First-principles data

* Co$_{2}$Cu$_{5}$Al$_{5}$ [No. 156], platinum replacing cobalt (next to 6 Al and 6 Co), 25% Pt substitution: WC density of states within about 0.4 eV of the Fermi energy 0.501 states/eV per atom, spin polarization ratio near the Fermi energy -21.88 %, net spin magnetic moment per cell 2.445 Bohr magnetons, largest atomic spin magnetic moment 0.981 Bohr magnetons
* Co$_{3}$Cu [No. 187], aluminum replacing cobalt (site 2 of 4), 16.7% Al substitution: PBEsol (remark: doubtful: the run may have ended in a false, metastable or unconverged electronic or spin state) density of states within about 0.4 eV of the Fermi energy 0.996 states/eV per atom, spin polarization ratio near the Fermi energy -24.57 %, net spin magnetic moment per cell 4.764 Bohr magnetons, largest atomic spin magnetic moment 1.595 Bohr magnetons
* MnCoGe [No. 194], nickel replacing germanium, site fraction 1/12: r²SCAN density of states within about 0.4 eV of the Fermi energy 0.528 states/eV per atom, spin polarization ratio near the Fermi energy -14.00 %, net spin magnetic moment per cell 52.81 Bohr magnetons, largest atomic spin magnetic moment 3.651 Bohr magnetons
* Ag$_{3}$SnSe$_{4}$ [No. 42]: LDA density of states within about 0.4 eV of the Fermi energy 0.519 states/eV per atom
* Fe$_{11}$Si$_{5}$ [No. 221]: HSE06 density of states within about 0.4 eV of the Fermi energy 0.402 states/eV per atom, spin polarization ratio near the Fermi energy -44.10 %, largest atomic spin magnetic moment 3.090 Bohr magnetons
* BaCu$_{6}$As$_{2}$ [No. 123], germanium replacing arsenic, 25% Ge substitution: PBEsol density of states within about 0.4 eV of the Fermi energy 0.343 states/eV per atom
* Ir3Co11 [P-6m2], Au substituting for Ir (site 1 of 2), 8.33% Au: PBEsol (remark: doubtful: differences from other cells or methods may come from unequal k-meshes, smearings or other settings) density of states within about 0.4 eV of the Fermi energy 1.125 states/eV per atom, spin polarization ratio near the Fermi energy -27.76 %, net spin magnetic moment per cell 72.59 Bohr magnetons, largest atomic spin magnetic moment 1.734 Bohr magnetons
* ZrNiCuZn [F-43m]: r2SCAN-L density of states within about 0.4 eV of the Fermi energy 0.690 states/eV per atom
* CaAuAl$_{4}$Ge$_{2}$ [No. 166], neutral carbon interstitial, 32-atom host supercell: PBEsol density of states within about 0.4 eV of the Fermi energy 0.245 states/eV per atom
* BaCa$_{2}$Au$_{2}$ [No. 139], cadmium replacing gold, site fraction 1/10: PBEsol density of states within about 0.4 eV of the Fermi energy 0.813 states/eV per atom
* Y$_{2}$PTe [No. 194]: OFR2 density of states within about 0.4 eV of the Fermi energy 0.388 states/eV per atom
* bcc Fe [Im-3m], Ta substituting for Fe, 3.12% Ta: r²SCAN density of states within about 0.4 eV of the Fermi energy 0.706 states/eV per atom, spin polarization ratio near the Fermi energy -34.98 %, net spin magnetic moment per cell 75.82 Bohr magnetons, largest atomic spin magnetic moment 2.687 Bohr magnetons